Calculated properties

AuAg3 (space group C2/m), (001) surface, 4.9 Å film
functional: LDA
work function: 5.17 eV

YNi3Rh2 (space group P6/mmm)
functional: SevenNet-l3i5 (machine-learned potential)
Voigt–Reuss–Hill shear modulus: 59.12 GPa
E_Hill: 157.7 GPa
C11: 207.3 GPa
C12: 113.4 GPa
C13: 121.7 GPa
C33: 324.6 GPa

ordered Si0.25Ge1.75Mo (space group Pm), Al on the Ge site (Al(Ge)) (site 6 of 7), 14.3% Al doping
functional: PBE
electronic DOS in a window of about ±0.4 eV centered on the Fermi energy: 0.281 states/eV per atom

Mg5ZnO6, thin film exposing the (100) face, thickness ~13 Å, Cd replacing the outermost Mg atoms
functional: WC
calculated E_gap: 0.54 eV

ordered Ta0.5Nb0.5C (11-20) (space group R-3m), 4.7 Å thick film
functional: PBEsol
electronic DOS in a window of about ±0.2 eV centered on the Fermi energy: 0.592 states/eV per atom

NbSiAs (100) (space group P4/nmm), 8.8 Å thick film
functional: r2SCAN
electronic DOS in a window of about ±0.2 eV centered on the Fermi energy: 0.446 states/eV per atom

germanium (Ge), (111) face, 6.7 Å film with H-terminated surfaces
functional: LDA
electron affinity χ: 3.29 eV

Sc2InN3 (space group P-3m1), Al substituting for In, 1 in 6
functional: PBE
lattice parameter a: 3.226 Å
c: 15.70 Å
average nearest-neighbor distance at the 6-coordinate dopant site: 2.159 Å
change in cell volume per atom: -1.980 %

PdSbTe (001) (space group P2_13), 6.6 Å thick film
functional: PBE
γ_surf: 0.43 J/m2

MgCdHgTe3 (010) (space group Imm2), 4.6 Å thick film
functional: r2SCAN
electron affinity χ: 3.68 eV

diphosphorus triselenide (P2Se3) (space group C2/m)
functional: PBE+D3(BJ)
lattice parameter a: 13.06 Å
lattice constant b: 3.578 Å
c: 9.030 Å
density: 4.715 g/cm3
avg. NN distance r_NN: 2.378 Å
β angle of the conventional unit cell: 93.85 °

rocksalt magnesium sulfide (001), 12.9 Å thick film
functional: PBE
ionisation energy: 5.49 eV